Q: What does r2SCAN+rVV10 give for an unsupported (010) nanosheet comprising 6 cationic layers of orthorhombic Pca21-Hf0.5Zr0.5O2 (P along the c axis, layer-ordered Hf/Zr with one cation species per plane, (2×1) in-plane cell, bare surfaces, 2 Y on Hf sites and 1 O vacancy per 53 Å², dopants at the film centre) (remark: not checked against measurements)?
A: The avg. effective CN of Y is 7.05, the mean yttrium bond length ⟨d⟩ is 2.300 Å, the average Bader charge on the yttrium atoms is 2.25 e, the nearest-neighbor Y–Y distance is 4.85 Å, the minimum Y–oxygen vacancy separation is 1.78 Å and the average change in bond vectors far from the dopants is 0.13 Å.